Task: estimate the hybrid DFT (HSE06) result for the (101) surface of Cr2B in I4/mcm (6.5 Å film).
Answer: density of states within about 0.2 eV of the Fermi energy 0.503 states/eV per atom

Q: What does HISS+SOC give for a (100)-oriented tetragonal Ga3NiLa surface in I-4m2 (thickness t = 6.3 Å) (remark: doubtful)?
A: The density of states within about 0.2 eV of the Fermi energy is 0.444 states/eV per atom.

Task: estimate the DFT (PBEsol) result for a (010)-oriented monoclinic V2NiSe4 surface in C2/m (thickness t = 5.0 Å).
Answer: density of states within about 0.2 eV of the Fermi energy 0.541 states/eV per atom

Q: What does hybrid DFT (HSE06) give for hexagonal Hf4C2SiGe in P-6m2?
A: The density of states within about 0.2 eV of the Fermi energy is 0.273 states/eV per atom.

Q: What does hybrid DFT (HSE06) give for a (110)-oriented tetragonal Ir3Ru surface in P4/mmm (thickness t = 5.7 Å) (remark: doubtful)?
A: The density of states within about 0.2 eV of the Fermi energy is 0.817 states/eV per atom.

Q: What does DFT (PBEsol) give for a (111) film of Hf3Si (about 7 Å thick, with Ni for the outermost Hf)?
A: The density of states within about 0.2 eV of the Fermi energy is 0.952 states/eV per atom.

Q: What does DFT (PBEsol) give for the (100) surface of HfCoGe in Pnma (9.6 Å film)?
A: The density of states within about 0.2 eV of the Fermi energy is 0.650 states/eV per atom.

Task: estimate the hybrid DFT (HSE06) result for Mg4Au3Cu in R-3m.
Answer: density of states within about 0.2 eV of the Fermi energy 0.246 states/eV per atom

Q: What does DFT (PBEsol) give for tetragonal RuCeAsO in P4/nmm (remark: doubtful)?
A: The density of states within about 0.2 eV of the Fermi energy is 1.236 states/eV per atom.

Q: What does DFT (PBEsol) give for a (100)-oriented tetragonal CuAuZr surface in I4mm (thickness t = 5.1 Å)?
A: The density of states within about 0.2 eV of the Fermi energy is 0.844 states/eV per atom.

Task: estimate the DFT (LDA) result for the (100) surface of TiSnSb in Fddd (8.2 Å film).
Answer: density of states within about 0.2 eV of the Fermi energy 0.848 states/eV per atom

Q: What does DFT (PBEsol) give for a thin (110)-oriented layer of CuTiHf (approximately 11 Å thick, with Pd on the outermost Cu sites)?
A: The density of states within about 0.2 eV of the Fermi energy is 1.019 states/eV per atom, the spin polarization near the Fermi level is 14.36 % and the largest local spin magnetic moment μ_spin is 0.330 μB.

Task: estimate the DFT (r2SCAN) result for a (101) film of V8Pt (about 11 Å thick ({310} on the underlying cubic axes), with Ta for the outermost V).
Answer: density of states within about 0.2 eV of the Fermi energy 0.930 states/eV per atom

Q: What does DFT (r2SCAN) give for a (10-10)-oriented trigonal Bi2NiAu surface in P-3m1 (thickness t = 3.8 Å)?
A: The density of states within about 0.2 eV of the Fermi energy is 0.230 states/eV per atom.

Task: estimate the DFT (r2SCAN) result for a thin (10-10)-oriented layer of WV2 (approximately 11 Å thick, {211} in cubic notation, with chromium replacing the outermost vanadium).
Answer: density of states within about 0.2 eV of the Fermi energy 0.978 states/eV per atom

Q: What does hybrid DFT (HSE06) give for a (100)-oriented tetragonal Pd8Cr surface in I4/mmm (thickness t = 4.1 Å) (remark: not the ground state)?
A: The density of states within about 0.2 eV of the Fermi energy is 0.576 states/eV per atom, the spin polarization near the Fermi level is 56.63 % and the largest local spin magnetic moment μ_spin is 3.532 μB.